First-principles data

crystal, symmetry, system, method, remark, result
near-interface Si dangling-bond defect backed by one N and two C at nitrided SiO₂ on 4H-SiC(112̄0), -, "0.6 Å into the 4H-SiC from interface 1, total charge 0, reaction: Si• + H2O → Si-OH + H", HISS, one path at one site in one model; the bonds that change differ from those named; the reactants have a lower arrangement; not checked against measurements, energy of the initial state with respect to the neutral dangling bond plus free H₂O 0.07 eV
(101)-oriented alpha-cristobalite SiO₂ with 4.9 Q3 Si-OH surface sites per nm², -, "band of the antisymmetric C-H stretch of CH3 bonded to N (the higher in wavenumber of 2 such; 5 modes per cell) at the reacting site after the step Hf-O-H* + Hf(NMe2)4 → Hf-O-Hf(NMe2)3* + HNMe2 (earlier: HfCl4 binds at O-H and loses Cl as HCl, then H2O replaces the grafted group's Cl with OH, releasing HCl (three times)), 1.6 nm² cell", rev-vdW-DF2, such values missed their lab check in r2SCAN+rVV10; the product may have lower forms, intensity-weighted mean harmonic frequency 2987 cm^-1
reaction Ru(chd)(CO)2* → Ru(chd)(CO)* + CO* on Ru(0001), -, "chd: 1,3-cyclohexadiene", harmonic transition-state theory on optB88-vdW//rev-vdW-DF2, "the same calculation in rev-vdW-DF2 missed its lab check on barriers; an adsorbate's ring lies on the surface, and has nearly left its metal", "300 °C reverse rate constant per site at unit coverages, log10(k/s⁻¹) 9.7"
"hydroxylated monoclinic HfO2(-111), with 2.3 terminal OH and 2.3 bridging OH per nm²", -, "Cl atom (bonded to Nb, and to Hf of the surface; Cl-Nb 2.58 Å, Cl-surface Hf 2.81 Å) of intact adsorbed NbCl5, coverage 0.76 per nm²", PBEsol ΔSCF on r2SCAN+rVV10 geometries, "its lab check passed, but had no case like this; a bond of the surface opens", binding energy E_b of the chlorine 2p3/2 level with respect to the vacuum level of the surface without adsorbates (calibrated to one measured line) 203.66 eV
α-aluminum oxide, R3̄c, "(C_O–C_O) defect complex, charge +1, spin 1/2, about C1 symmetry, nucleus: Al with 3 O at 1.74 to 1.80 Å and 2 C at 2.02 to 2.06 Å, 2.02 Å from the atom with the most spin", HSE06 hybrid DFT, -, ²⁷Al C_Q -9.83 MHz; quadrupole asymmetry parameter 0.25; local spin population from Voronoi analysis 0.015 electrons; s contribution to the site's PAW-sphere spin magnetisation 0.002 electrons; spin-up minus spin-down p occupation in the atom's PAW sphere 0.003 electrons; d-orbital spin population in the atom's PAW sphere 0.002 electrons
copper, Fm3̄m, "(100) cleavage with Ir replacing Cu atoms at the fracture plane, 3.92 Ir per nm² or 1 per 4 primitive cells of the plane, neutral cell, cut between atomic planes 1.79 Å apart", PBEsol on rescaled r2SCAN geometries, not checked against measurements, "change in the work of rigid separation from the pure host value, per iridium atom 0.66 eV; maximum traction under rigid separation (estimated at the r2SCAN peak-traction opening) 28.4 GPa; relative change in peak traction compared with the pure crystal, estimated at the r2SCAN peak opening 14.0 %"
"hydroxylated monoclinic ZrO2(-111), with 4.5 bridging OH per nm²", -, "reaction O-H* + Ta(NMe2)5 → O-Ta(NMe2)4* + HNMe2 (first ligand exchange), 1.33 nm² cell", r2SCAN+rVV10, -, calculated gap between the highest occupied and lowest unoccupied levels of the unreacted thin slab (surface states included) 4.43 eV; calculated gap between the highest occupied and lowest unoccupied levels of the thin slab at the transition state (surface states included) 2.42 eV; calculated electronic gap of the thin slab model with its surface states following the reaction and release of any volatile product 2.68 eV
gaseous P(iPr)3, -, name: triisopropylphosphine, r2SCAN-D4//ωB97X-D3(BJ), this method's mean absolute error is over its lab check's limit, ionisation energy (vertical) 7.65 eV